Computed values

r2SCAN meta-GGA gives Mn₃PtN antiperovskite a 400–700 nm absorption cross section per volume of a sphere in water in the small-particle limit of 14 μm²/μm³ and a 700–1350 nm absorption cross section per volume of a sphere in water in the small-particle limit of 4.6 μm²/μm³. r2SCAN meta-GGA gives Sc8HfZr2 [C2/m] (remark: metallic, and in good metals electrons carry most of the heat) a ratio of bulk modulus to shear modulus of 2.02, a compressional wave velocity of 4.66 km/s, a transverse sound velocity of 2.55 km/s, a mean acoustic wave velocity of 2.84 km/s, a Debye characteristic temperature of 292 K and a κ_min of 0.65 W/m-K. HSE06 hybrid DFT predicts that Fr₂KDyCl₆ [Fm-3m] (remark: 4f levels left out) has a theoretical band gap Eg of 6.39 eV. r2SCAN+rVV10 shifted to the HSE06 gap predicts that KPbPS₄ [Pnma] has a lowest photon energy with direct absorption coefficient α_dir ≥ 1 μm⁻¹ of 3.43 eV, a theoretical absorption threshold measured from the band-gap energy of 0.19 eV, a lowest photon energy with direct absorption coefficient α_dir ≥ 10 μm⁻¹ of 3.83 eV, a direct contribution to the absorption coefficient at 589 nm of 0.00 per μm and a η_max of an ideal 0.5 μm thick solar cell (direct transitions only) of 1.6 %. r2SCAN meta-GGA gives HfRhCu₂ [I4/mmm] a density of electronic states at εF of 0.32 per eV per atom. r2SCAN meta-GGA gives HfTi₂Pt₉ [P4/mmm] a density of electronic states at εF of 0.15 per eV per atom. r2SCAN meta-GGA predicts that Ag₂Co₂US₆ [C2/m] has a closest Co–S contact distance of 2.30 Å, a closest U–S contact distance of 2.64 Å and a closest Ag–S contact distance of 2.67 Å. r2SCAN meta-GGA gives VCr₂Si [P4₂/mmc] an ωp of 3.95 eV, a root-mean-square Fermi velocity of 3.36 ×10⁵ m/s, a bulk resistivity × electron mean free path of 11.0 ×10⁻¹⁶ Ω m², a plasma frequency along the direction where it is lowest of 3.51 eV, a max. plasma freq. of 4.15 eV and a ρ0λ along the best axis of 10.2 ×10⁻¹⁶ Ω m². r2SCAN meta-GGA gives Nb₂SbO₆ [C2/c] a volume per atom of 12.9 Å³ per atom. r2SCAN+U predicts that Li₂CoP₂O₇ [C2/c] has an unsigned quadrupole coupling constant (QCC) of Co of 168 MHz, a highest nuclear quadrupole resonance frequency of cobalt of 36.0 MHz, a P-site Vzz of 6.00 ×10²¹ V/m² and an electric field gradient asymmetry η at the phosphorus nucleus of 0.49. r2SCAN meta-GGA predicts that Hf₂Nb₃P₂ [C2/m] has a density of electronic states at εF of 0.45 per eV per atom. r2SCAN meta-GGA predicts that LaHfPd₄Al₂ [P-6m2] has a reflectivity for light of wavelength 450 nm of 42 %, a reflectivity for light of wavelength 550 nm of 32 %, a reflectivity for light of wavelength 633 nm of 43 % and a reflectivity for light of wavelength 650 nm of 44 %.